With HSE, we obtain for NaGaO2 (space group Pna21) a calculated band-gap energy of 4.69 eV.